Calculated properties

initially bare Ru(10-10), after adsorbing 8.7 I per nm², 0.92 nm² cell | r2SCAN+rVV10 (remark: from a provisional projection; its electronic state is in doubt; r2SCAN+rVV10's magnetism here may be an artefact) | ICOHP(I-Ru), mean for added I bonded to 4 Ru: -1.69 eV | average covalent bond order ICOBI between I and Ru for newly added I bonded to 4 Ru: 0.29